First-principles data

| formula | symmetry | system | theory | remark | ΔE_sub [eV] |
|---|---|---|---|---|---|
| YSc3AlN5 | #160 | C_N center (site 1 of 5), sublattice concentration 1/15 | PBEsol | doubtful: it includes the strain energy of another functional's geometry | 4.30 |
| Ge2SbGaTe5 | P3m1 | Cd substituting for Ga, 1 in 4 | LDA | doubtful: it includes the strain energy of another functional's geometry | -0.01 |
| rutile SnO2 | P42/mnm | Si substituting for Sn, 1 in 8 | LDA | doubtful: it includes the strain energy of another functional's geometry | -2.32 |
| SnGe2Si5 | #156 | Sb_Ge center (next to 1 Ge and 3 Si), sublattice concentration 1/8 | PET-OMat-S (machine-learned potential) | - | 0.80 |
| In5AlAs6 | #1 | Sn_In center (site 2 of 5), sublattice concentration 1/10 | PBE | doubtful | 0.63 |
| In2Ga2S3Se | Pm | Pb substituting for In (next to 1 Ga, 2 S and 1 Se), 1 in 8 | LDA | doubtful: it includes the strain energy of another functional's geometry | 1.13 |
| HfTi3O8 | #71 | Bi_Ti center (site 2 of 2), sublattice concentration 1/9 | PW91 | doubtful: it includes the strain energy of another functional's geometry | 7.79 |
| TiTaSi4 | #22 | Zr_Ti center, sublattice concentration 1/6 | PET-OMAD-S (machine-learned potential) | - | 0.21 |
| LiGaS2 | #122 | As_S center, sublattice concentration 1/16 | PBE | - | 2.39 |
| wurtzite InN | #186 | Si_In center, sublattice concentration 1/18 | r²SCAN | - | -1.92 |
| Pt4S2Se3Te3 | #156 | P_Te center (site 2 of 3), sublattice concentration 1/9 | PET-OMat-S (machine-learned potential) | doubtful: it includes the strain energy of another functional's geometry | -0.07 |
| Ge3N4 | #220 | O_N center, sublattice concentration 1/16 | r²SCAN+D3(BJ) | doubtful: it includes the strain energy of another functional's geometry | -0.23 |
| orthorhombic GeS | - | P_S center, sublattice concentration 1/16 | rVV10 | - | 1.79 |
| Al3InN4 | #215 | Cd_In center, sublattice concentration 1/4 | SevenNet-l3i5 (machine-learned potential) | - | 1.86 |
| Ga5BP6 | P3m1 | C substituting for P (site 3 of 6), 1 in 18 | PBEsol | - | 2.00 |
| Si2SnGe | #25 | In_Si center (next to 4 Sn), sublattice concentration 1/12 | PET-OMat-S (machine-learned potential) | - | 0.53 |
| W3MoS8 | #25 | Br_S center (site 1 of 4), sublattice concentration 1/16 | SevenNet-l3i5+D3(BJ) (machine-learned potential) | - | 0.84 |
| GaSe | - | Br_Se center in a sheet, sublattice concentration 1/18 | PBE | - | 1.14 |
| ZnSiPAs | #9 | Ga_Si center, sublattice concentration 1/8 | MACE-MPA-0 (machine-learned potential) | - | 0.00 |
| HfTiH4 | #166 | Fe_Ti center, sublattice concentration 1/4 | PET-OMat-S (machine-learned potential) | - | 1.97 |
| IrPtO4 | #113 | Cl_O center (next to 1 Ir and 2 Pt), sublattice concentration 1/16 | SevenNet-0 (machine-learned potential) | - | 1.94 |
| cubic ZnS | - | As_S center, sublattice concentration 1/16 | PBE | doubtful: it includes the strain energy of another functional's geometry | 2.55 |
| NbSiAs | #129 | Bi_As center, sublattice concentration 1/8 | SCAN | doubtful: it includes the strain energy of another functional's geometry | 1.74 |
| YScPt2Bi2 | #115 | Sn_Bi center (site 2 of 2), sublattice concentration 1/8 | rVV10 | doubtful: it includes the strain energy of another functional's geometry | -0.47 |
| TiAs | #194 | Sn_As center (site 2 of 2), sublattice concentration 1/16 | PBE | - | 1.54 |
| Ti2CN | P4/mmm | Sn substituting for Ti (next to 2 C and 4 N), 1 in 16 | PET-MAD-S 1.6 (machine-learned potential) | - | 5.86 |
| Ga3AlAs3Sb | P3m1 | Si substituting for Ga (site 3 of 3), 1 in 12 | PET-OMAD-S (machine-learned potential) | - | 0.89 |
| YSc2AlN4 | Pmmm | C substituting for N (next to 2 Al and 4 Sc), 1 in 16 | PBEsol | doubtful: it includes the strain energy of another functional's geometry | 4.17 |
| Ta2SSe3 | #156 | As_Se center (site 3 of 3), sublattice concentration 1/12 | PET-MAD-S 1.6 (machine-learned potential) | doubtful: it includes the strain energy of another functional's geometry | 1.63 |
| GaAlInP3 | P3m1 | Hg substituting for Al, 1 in 4 | SevenNet-l3i5 (machine-learned potential) | - | 1.80 |
| GeSi9 | #82 | B_Si center (site 1 of 3), sublattice concentration 1/27 | r²SCAN | - | 0.87 |
| Al3P2As | P3m1 | Sb substituting for As, 1 in 4 | PBE | - | 1.10 |